Calculated properties

DFT (PBEsol) gives ordered Si₀.₅Ge₀.₅ [P3̄m1] (-1.5% [0001] uniaxial strain) an average electron effective mass of 0.24 mₑ.

Measurements on NbN (phase not stated) find a formation enthalpy of -236.4 kJ/mol (298.15 K). PET-MAD-S 1.6 (machine-learned potential) gives niobium nitride [I4₁md] a heat of formation of -1.34 eV atom⁻¹.

EAM (force field) predicts that TaW [Imma] has a bulk elastic modulus of 241 GPa.

PBE+D3(BJ) predicts that InGa3S4 [P3m1] has a heat of formation of -0.68 eV atom⁻¹.

DFT (PBEsol) predicts that KLaRu₂O₆ [Amm2] ((001)-plane biaxial strain: +3%) has a lowest optical phonon frequency at Γ (imaginary shown as negative) of 100.1 cm⁻¹.

DFT (PBE) gives Pb6SSe5 [P2/m] a heat of formation of -0.56 eV atom⁻¹.

DFT (PBE) gives FeRhPdSn [F4̄3m] (under an applied pressure of 15 GPa) a N(E) within ~0.2 eV of E_F of 0.912 states/eV per atom, an average v_F of 2.762 10⁵ m/s, a spin polarization near the Fermi level of -46.71 % and a highest spin moment of any atom of 2.944 μ_B.

DFT (PBEsol) gives AgIn [P-6m2] a resistivity–mean free path product in the basal plane of 10.72 10⁻¹⁶ Ω m² and a ρλ product along [001] of 11.62 10⁻¹⁶ Ω m².